We ran PBEsol+DMFT on MoW2S8 (No. 164) and found that its max. long-lived d moment (PM state) is 0.583 μ_B, its max. d-shell μ_inst is 1.861 μ_B and its quasiparticle mass enhancement is 1.279. When RuAl2 (Cmcm) is calculated with PBEsol+DMFT, the max. long-lived d moment (PM state) is 0.092 μ_B, the max. d-shell μ_inst is 1.386 μ_B and the quasiparticle mass enhancement is 1.121. We ran PBEsol+DMFT on FeNi3S4 (No. 215) ((001) biaxial strain, ε = +2%) and found that its max. long-lived d moment (PM state) is 0.661 μ_B, its max. d-shell μ_inst is 1.906 μ_B and its quasiparticle mass enhancement is 1.589. When Nb5Mn4Co (P4/mmm) is calculated with PBEsol+DMFT, the max. long-lived d moment (PM state) is 0.825 μ_B, the max. d-shell μ_inst is 1.830 μ_B and the quasiparticle mass enhancement is 1.902. We ran PBEsol+DMFT on Ni5Cu2Au2 (No. 71) ((001) biaxial strain, ε = -2%) and found that its max. long-lived d moment (PM state) is 0.324 μ_B, its max. d-shell μ_inst is 1.017 μ_B and its quasiparticle mass enhancement is 2.300. When Sc5PdGa4 (No. 123) is calculated with PBEsol+DMFT, the max. long-lived d moment (PM state) is 0.022 μ_B, the max. d-shell μ_inst is 0.771 μ_B and the quasiparticle mass enhancement is 1.002. When Mn23C6 (Fm-3m) (at 6 GPa) is calculated with PBEsol+DMFT, the max. long-lived d moment (PM state) is 1.110 μ_B, the max. d-shell μ_inst is 2.290 μ_B and the quasiparticle mass enhancement is 1.671. When CoPt5 (P4/mmm) (on the lattice of CoAu5) is calculated with PBEsol+DMFT, the max. long-lived d moment (PM state) is 1.777 μ_B and the max. d-shell μ_inst is 1.951 μ_B. We ran PBEsol+DMFT on Mn4Fe4Co (I4/mmm) and found that its max. long-lived d moment (PM state) is 1.618 μ_B and its max. d-shell μ_inst is 2.514 μ_B. We ran PBEsol+DMFT on CoAu7 (No. 139) (in the CoPd7 lattice) and found that its max. long-lived d moment (PM state) is 1.385 μ_B, its max. d-shell μ_inst is 1.738 μ_B and its quasiparticle mass enhancement is 4.325. We ran PBEsol+DMFT on ilmenite-type nickel titanate (uniaxial strain ε = -1% along [0001]) and found that its max. long-lived d moment (PM state) is 1.853 μ_B and its max. d-shell μ_inst is 1.897 μ_B. We ran PBEsol+DMFT on V2GaSi (No. 194) and found that its max. long-lived d moment (PM state) is 0.332 μ_B, its max. d-shell μ_inst is 1.911 μ_B and its quasiparticle mass enhancement is 1.375. When BaFe2Si (No. 194) is calculated with PBEsol+DMFT, the max. long-lived d moment (PM state) is 0.872 μ_B, the max. d-shell μ_inst is 1.895 μ_B and the quasiparticle mass enhancement is 2.454. When Mn2P2O7 (manganese pyrophosphate) (No. 14) is calculated with PBEsol+DMFT, the max. long-lived d moment (PM state) is 4.873 μ_B and the max. d-shell μ_inst is 4.886 μ_B. When Ag4Fe2Sn2Se7S (No. 6) is calculated with PBEsol+DMFT, the max. long-lived d moment (PM state) is 3.320 μ_B and the max. d-shell μ_inst is 3.394 μ_B. When RbRuS2 (No. 15) (P = 6 GPa) is calculated with PBEsol+DMFT, the max. long-lived d moment (PM state) is 0.216 μ_B, the max. d-shell μ_inst is 1.595 μ_B and the quasiparticle mass enhancement is 1.160.